{"compound": "MnVO4", "space_group": "P21/c", "system": "+2.4% biaxial strain in the (010) plane", "method": "DFT-PBE", "net magnetic moment [μB/atom]": 0.67}
{"compound": "Ba7Fe2Al2Si9", "space_group": "Fmm2", "method": "DFT-PBE", "net magnetic moment [μB/atom]": 0.00}
{"compound": "BaFe2SnO6", "space_group": "P4/mmm", "system": "constrained to the PbFe2SnO6 lattice", "method": "DFT-PBE", "net magnetic moment [μB/atom]": 0.65}
{"compound": "EuIn2Si2", "space_group": "P4mm", "method": "DFT-PBE", "net magnetic moment [μB/atom]": 1.37}
{"compound": "NiO", "space_group": "R-3m", "system": "-2.4% [0001] uniaxial strain", "method": "DFT (LDA)", "net magnetic moment [μB/atom]": 0.00}
{"compound": "InGaCuO4", "space_group": "R3m", "method": "revPBE", "net magnetic moment [μB/atom]": 0.00}
{"compound": "LaFeSn2", "space_group": "Cmcm", "method": "DFT-PBE", "net magnetic moment [μB/atom]": 0.00}
{"compound": "scheelite-type KRuO4", "system": "ε_biax = +4.5% in the (110) plane", "method": "DFT-PBE", "net magnetic moment [μB/atom]": 0.16}
{"compound": "Mn3Ni3AsP2", "space_group": "P-62m", "method": "DFT-r2SCAN", "remark": "not the ground state", "net magnetic moment [μB/atom]": 1.18}
{"compound": "BaCaRu2O6", "space_group": "Imm2", "system": "constrained to the BaSrRu2O6 lattice", "method": "DFT-HSE06", "net magnetic moment [μB/atom]": 0.40}
{"compound": "Li2ZnFeF7", "space_group": "Ima2", "method": "DFT-r2SCAN", "net magnetic moment [μB/atom]": 0.00}
{"compound": "BaBe2FeO4", "space_group": "P-62c", "method": "DFT-r2SCAN", "net magnetic moment [μB/atom]": 0.50}